At the r2SCAN + spin-orbit coupling level, Cu<sub>2</sub>Al<sub>2</sub>Se<sub>3</sub>S (C2) shows a undoped conductivity over relaxation time (best conducting, 900 K) of 0.00021 ×10¹⁸ per Ω m s, a undoped conductivity over relaxation time (second, 900 K) of 0.00020 ×10¹⁸ per Ω m s and a undoped conductivity over relaxation time (third, 900 K) of 0.00020 ×10¹⁸ per Ω m s.